Computed values

Calculations on Ni₃PtZn₄ (Pmmm, #47) with DFT-r2SCAN yield a modulus of rigidity (G) of 70 GPa and an E of 186 GPa.